Computed values

compound & method & remark & result \\
\hline
largely disordered Au3Zr on amorphous Al2O3 with 2 O/nm² between them & DFT (r2SCAN) & a learned potential made the glass & workfunction of the detached gate metal 4.386 eV; ideal work of separation with unrelaxed surfaces 2.840 J m⁻² \\
crystalline Nb$_{3}$HfN$_{4}$/amorphous HfO$_{2}$ gate stack & DFT (r2SCAN) & a learned potential made the glass & workfunction of the detached gate metal 2.885 eV; ideal work of separation with unrelaxed surfaces 2.432 J m⁻² \\
crystalline Zr$_{3}$TiN$_{4}$/amorphous HfO$_{2}$ gate stack, with 4.5 O/nm² at the interface & DFT (r2SCAN) & a learned potential made the glass & workfunction of the detached gate metal 5.338 eV \\
crystalline W$_{3}$ZrN$_{4}$/amorphous HfO$_{2}$ gate stack & DFT (r2SCAN) & a learned potential made the glass & workfunction of the detached gate metal 4.520 eV; ideal work of separation with unrelaxed surfaces 1.710 J m⁻² \\
crystalline Pd3Pt on amorphous Al2O3 with 7 O/nm² between them & DFT (r2SCAN) & a learned potential made the glass & workfunction of the detached gate metal 6.216 eV; ideal work of separation with unrelaxed surfaces 1.634 J m⁻² \\
crystalline ScVN$_{2}$/amorphous Al$_{2}$O$_{3}$ gate stack, with 7 O/nm² at the interface & DFT (r2SCAN) & a learned potential made the glass & workfunction of the detached gate metal 4.731 eV \\
BePt/amorphous HfSiO$_{4}$ gate stack & DFT (r2SCAN) & a learned potential made the glass & workfunction of the detached gate metal 4.474 eV; ideal work of separation with unrelaxed surfaces 1.548 J m⁻² \\
La$_{3}$Fe/amorphous ZrO$_{2}$ gate stack & DFT (r2SCAN) & a learned potential made the glass & workfunction of the detached gate metal 2.708 eV \\
crystalline Mo3Ir on amorphous HfO2 with 2 O/nm² between them & DFT (r2SCAN) & a learned potential made the glass & workfunction of the detached gate metal 5.012 eV; ideal work of separation with unrelaxed surfaces 2.849 J m⁻² \\
BiSi/amorphous HfO$_{2}$ gate stack & DFT (r2SCAN) & a learned potential made the glass & workfunction of the detached gate metal 4.289 eV; ideal work of separation with unrelaxed surfaces 0.629 J m⁻² \\
crystalline HfTa/amorphous ZrO$_{2}$ gate stack, with 2 O/nm² at the interface & DFT (r2SCAN) & a learned potential made the glass & workfunction of the detached gate metal 4.261 eV; ideal work of separation with unrelaxed surfaces 3.591 J m⁻² \\
Be$_{3}$Sb/amorphous Al$_{2}$O$_{3}$ gate stack & DFT (r2SCAN) & a learned potential made the glass & workfunction of the detached gate metal 4.110 eV; ideal work of separation with unrelaxed surfaces 1.806 J m⁻² \\
Bi$_{3}$Fe/amorphous HfO$_{2}$ gate stack & DFT (r2SCAN) & a learned potential made the glass & workfunction of the detached gate metal 4.054 eV; ideal work of separation with unrelaxed surfaces 0.191 J m⁻² \\
largely disordered Rh$_{3}$Zr/amorphous ZrO$_{2}$ gate stack, with 7 O/nm² at the interface & DFT (r2SCAN) & a learned potential made the glass & workfunction of the detached gate metal 4.760 eV \\
crystalline IrNi/amorphous HfO$_{2}$ gate stack, with 4.5 O/nm² at the interface & DFT (r2SCAN) & a learned potential made the glass & workfunction of the detached gate metal 6.060 eV; ideal work of separation with unrelaxed surfaces 1.887 J m⁻² \\
crystalline W$_{3}$VN$_{4}$/amorphous Al$_{2}$O$_{3}$ gate stack, with 7 O/nm² at the interface & DFT (r2SCAN) & a learned potential made the glass & workfunction of the detached gate metal 6.213 eV \\